1. a-InGaZnO (In:Ga:Zn = 1:4:1), O atom (bonded to 2 Ga and 1 Zn; 3.02 Å from the defect) at an O vacancy (charge 0; the missing O was bonded to 3 Ga; nearest metals Ga at 1.6 Å, Ga at 1.7 Å, Ga at 2.4 Å, Ga at 2.8 Å and Ga at 3.2 Å): HSE06 on r2SCAN geometries (remark: such values missed their lab check; a learned potential made the glass) quadrupole coupling C_Q of ¹⁷O 5.44 MHz
2. amorphous InGaZnO4 generated with a cooling rate of 270 K/ps, O atom (bonded to 1 In, 1 Ga and 1 Zn at 1.85 to 2.07 Å), pristine structure from quench run 5: r2SCAN with semicore states (remark: such values missed their lab check; a learned potential made the glass) quadrupole coupling C_Q of ¹⁷O 4.44 MHz
3. amorphous In2O3, O atom (bonded to 3 In; 3.22 Å from the defect) at interstitial H (charge -1; as a hydroxyl; nearest metals In at 2.7 Å, In at 2.8 Å, In at 2.9 Å, In at 3.0 Å and In at 3.1 Å): DFT-r2SCAN (remark: such values missed their lab check; a learned potential made the glass; it may ionize in a larger cell; metals trap two of the electrons, and in HSE06 such forms are almost never as stable as charge +1) quadrupole coupling C_Q of ¹⁷O 4.62 MHz, field-gradient asymmetry η 0.67
4. a-InGaZnO (In:Ga:Zn = 2:1:1), O atom (bonded to 3 In and 1 Zn; to 2 In and 1 Zn without the defect; 3.61 Å from the defect) at interstitial H (charge -1; as a hydroxyl; nearest metals Ga at 2.4 Å, In at 2.7 Å, In at 2.7 Å, In at 2.8 Å and In at 2.8 Å): LAK on r2SCAN geometries (remark: such values missed their lab check; a learned potential made the glass; metals trap two of the electrons, and in HSE06 such forms are almost never as stable as charge +1) quadrupole coupling C_Q of ¹⁷O 3.57 MHz
5. a-InGaZnO (In:Ga:Zn = 5:1:3), O atom (bonded to 2 In and 1 Ga at 1.86 to 2.24 Å), pristine structure from quench run 2: DFT-r2SCAN (remark: such values missed their lab check; a learned potential made the glass) quadrupole coupling C_Q of ¹⁷O 4.37 MHz, field-gradient asymmetry η 0.42
6. gallium zinc oxide (amorphous, 1 Ga per 2 Zn), O atom (bonded to 1 Ga and 3 Zn; 3.18 Å from the defect) at an O vacancy holding one H (charge -1; as H on metal; the missing O was bonded to 4 Zn; nearest metals Zn at 1.6 Å, Zn at 1.8 Å, Zn at 1.9 Å, Zn at 2.1 Å and Zn at 2.9 Å): DFT-r2SCAN (remark: such values missed their lab check; a learned potential made the glass; it may ionize in a larger cell; metals trap two of the electrons, and in HSE06 such forms are almost never as stable as charge +1; the sign means little, as η is near 1) quadrupole coupling C_Q of ¹⁷O 3.18 MHz, field-gradient asymmetry η 0.92
7. a-InGaZnO (In:Ga:Zn = 1:1:2), O atom (bonded to 1 In, 1 Ga and 2 Zn; to 1 In, 1 Ga and 1 Zn without the defect; 3.74 Å from the defect) at an O vacancy holding two H (charge 0; as two H on metals; the missing O was bonded to 2 In and 2 Zn; nearest metals Zn at 2.1 Å, Zn at 2.2 Å, In at 2.2 Å, In at 2.5 Å and Zn at 3.5 Å): LAK on r2SCAN geometries (remark: such values missed their lab check; a learned potential made the glass; the sign means little, as η is near 1) quadrupole coupling C_Q of ¹⁷O 2.47 MHz
8. a-InGaZnO (In:Ga:Zn = 1:3:2), O atom (bonded to 1 In, 1 Ga and 1 Zn; 3.58 Å from the defect) at an O vacancy holding two H (charge +2; as one H on metal and a hydroxyl; the missing O was bonded to 2 In and 1 Ga; nearest metals Ga at 1.9 Å, In at 2.1 Å, In at 2.2 Å, Ga at 3.2 Å and Ga at 3.2 Å): HSE06 on r2SCAN geometries (remark: such values missed their lab check; a learned potential made the glass) quadrupole coupling C_Q of ¹⁷O -5.63 MHz
9. a-InGaZnO (In:Ga:Zn = 2:1:2), O atom (bonded to 1 In and 3 Zn; 3.88 Å from the defect) at interstitial H (charge +1; as a hydroxyl; nearest metals Ga at 2.3 Å, Ga at 2.5 Å, Zn at 2.7 Å, Ga at 3.3 Å and In at 3.3 Å): LAK on r2SCAN geometries (remark: such values missed their lab check; a learned potential made the glass; includes a lasting rearrangement of the glass) quadrupole coupling C_Q of ¹⁷O -1.71 MHz
10. gallium zinc oxide (amorphous, 5 Ga per 1 Zn), O atom (bonded to 3 Ga at 1.88 to 1.97 Å), pristine structure from quench run 1: r2SCAN with semicore states (remark: such values missed their lab check; a learned potential made the glass) quadrupole coupling C_Q of ¹⁷O 4.91 MHz
11. indium zinc oxide (amorphous, 1 In per 1 Zn), O atom (bonded to 1 In and 3 Zn; 3.61 Å from the defect) at an O vacancy (charge 0; the missing O was bonded to 4 In; nearest metals In at 1.9 Å, In at 2.1 Å, In at 2.2 Å, In at 2.4 Å and Zn at 3.5 Å): DFT-r2SCAN (remark: such values missed their lab check; a learned potential made the glass; it may ionize in a larger cell; the sign means little, as η is near 1) quadrupole coupling C_Q of ¹⁷O -3.35 MHz, field-gradient asymmetry η 0.92
12. a-InGaZnO (In:Ga:Zn = 1:3:6), O atom (bonded to 2 In, 1 Ga and 1 Zn; 2.85 Å from the defect) at interstitial H (charge +1; as a hydroxyl; nearest metals Ga at 2.3 Å, Zn at 2.5 Å, In at 2.6 Å, In at 2.9 Å and Ga at 2.9 Å): HSE06 on r2SCAN geometries (remark: such values missed their lab check; a learned potential made the glass) quadrupole coupling C_Q of ¹⁷O 3.52 MHz
13. gallium zinc oxide (amorphous, 1 Ga per 5 Zn), O atom (of a hydroxyl; neighbours Zn at 1.97 Å (which has 4 O), Zn at 2.05 Å (4 O), Zn at 2.06 Å (4 O); H at 0.980 Å; 0.98 Å from the defect) at interstitial H (charge -1; as a hydroxyl; nearest metals Zn at 2.5 Å, Zn at 2.6 Å, Zn at 2.7 Å, Zn at 3.0 Å and Zn at 3.0 Å): LAK on r2SCAN geometries (remark: such values missed their lab check; a learned potential made the glass; it may ionize in a larger cell; metals trap two of the electrons, and in HSE06 such forms are almost never as stable as charge +1) quadrupole coupling C_Q of ¹⁷O -5.74 MHz, field-gradient asymmetry η 0.23
14. a-InGaZnO (In:Ga:Zn = 3:1:2), O atom (bonded to 3 In and 1 Zn at 1.96 to 2.18 Å), pristine structure from quench run 1: DFT-r2SCAN (remark: such values missed their lab check; a learned potential made the glass) quadrupole coupling C_Q of ¹⁷O 3.25 MHz, field-gradient asymmetry η 0.11
15. a-InGaZnO (In:Ga:Zn = 3:1:1), O atom (bonded to 3 In; to 4 In without the defect; 1.74 Å from the defect) at an O vacancy (charge +2; the missing O was bonded to 3 In; nearest metals In at 2.2 Å, In at 2.2 Å, In at 2.7 Å, In at 3.4 Å and In at 3.6 Å): HSE06 on r2SCAN geometries (remark: such values missed their lab check; a learned potential made the glass; includes a lasting rearrangement of the glass) quadrupole coupling C_Q of ¹⁷O 6.45 MHz
16. amorphous In-Ga-Zn oxide (In:Ga:Zn = 4:1:1), O atom (bonded to 4 In; 3.90 Å from the defect) at interstitial H (charge -1; as a hydroxyl; nearest metals In at 2.5 Å, Zn at 2.6 Å, In at 2.7 Å, In at 2.7 Å and In at 3.0 Å): HSE06 on r2SCAN geometries (remark: such values missed their lab check; a learned potential made the glass; it may ionize in a larger cell; metals trap two of the electrons, and in HSE06 such forms are almost never as stable as charge +1) quadrupole coupling C_Q of ¹⁷O -2.13 MHz
17. a-InGaZnO (In:Ga:Zn = 10:1:1), O atom (bonded to 3 In and 1 Ga; 3.49 Å from the defect) at interstitial H (charge -1; as a hydroxyl; nearest metals In at 2.6 Å, Ga at 2.6 Å, Ga at 2.8 Å, In at 2.8 Å and In at 3.1 Å): HSE06 on r2SCAN geometries (remark: such values missed their lab check; a learned potential made the glass; it may ionize in a larger cell; metals trap two of the electrons, and in HSE06 such forms are almost never as stable as charge +1; includes a lasting rearrangement of the glass) quadrupole coupling C_Q of ¹⁷O 1.90 MHz
18. amorphous In-Ga-Zn oxide (In:Ga:Zn = 1:1:4), O atom (bonded to 1 In, 1 Ga and 1 Zn; to 1 In, 1 Ga and 2 Zn without the defect; 1.74 Å from the defect) at an O vacancy (charge +2; the missing O was bonded to 1 In, 1 Ga and 1 Zn; nearest metals Ga at 1.9 Å, In at 2.1 Å, Zn at 2.3 Å, Zn at 3.2 Å and Zn at 3.3 Å): DFT-r2SCAN (remark: such values missed their lab check; a learned potential made the glass; includes a lasting rearrangement of the glass) quadrupole coupling C_Q of ¹⁷O 4.81 MHz, field-gradient asymmetry η 0.66
19. a-InGaZnO (In:Ga:Zn = 2:3:1), O atom (bonded to 2 Ga and 2 Zn at 1.87 to 2.28 Å), pristine structure from quench run 1: r2SCAN with semicore states (remark: such values missed their lab check; a learned potential made the glass) quadrupole coupling C_Q of ¹⁷O 3.70 MHz
20. a-InGaZnO (In:Ga:Zn = 2:2:1), O atom (bonded to 2 Ga and 1 Zn; 3.71 Å from the defect) at interstitial H (charge +1; as a hydroxyl; nearest metals Zn at 2.4 Å, In at 2.4 Å, Zn at 2.6 Å, Ga at 2.7 Å and Zn at 2.9 Å): DFT-r2SCAN (remark: such values missed their lab check; a learned potential made the glass) quadrupole coupling C_Q of ¹⁷O 5.73 MHz, field-gradient asymmetry η 0.60
21. indium gallium oxide (amorphous, 1 In per 2 Ga), O atom (bonded to 2 In and 1 Ga; 3.51 Å from the defect) at an O vacancy (charge +2; the missing O was bonded to 1 In and 2 Ga; nearest metals Ga at 1.8 Å, Ga at 2.2 Å, In at 2.7 Å, Ga at 3.5 Å and Ga at 3.5 Å): LAK on r2SCAN geometries (remark: such values missed their lab check; a learned potential made the glass; includes a lasting rearrangement of the glass) quadrupole coupling C_Q of ¹⁷O 4.51 MHz
22. amorphous In-Ga-Zn oxide (In:Ga:Zn = 4:2:3), O atom (bonded to 2 In and 2 Zn; 3.18 Å from the defect) at an O vacancy holding one H (charge -1; as H on metal; the missing O was bonded to 2 In and 2 Ga; nearest metals In at 1.5 Å, Zn at 1.7 Å, In at 2.3 Å, Ga at 2.8 Å and Ga at 3.7 Å): HSE06 on r2SCAN geometries (remark: such values missed their lab check; a learned potential made the glass; metals trap two of the electrons, and in HSE06 such forms are almost never as stable as charge +1) quadrupole coupling C_Q of ¹⁷O 1.24 MHz
23. indium zinc oxide (amorphous, 1 In per 2 Zn), O atom (bonded to 1 In and 3 Zn; 2.86 Å from the defect) at interstitial H (charge +1; as a hydroxyl; nearest metals Zn at 2.4 Å, Zn at 2.6 Å, Zn at 2.6 Å, Zn at 2.6 Å and Zn at 2.7 Å): LAK on r2SCAN geometries (remark: such values missed their lab check; a learned potential made the glass; the structure isn't a minimum in HSE06) quadrupole coupling C_Q of ¹⁷O -1.97 MHz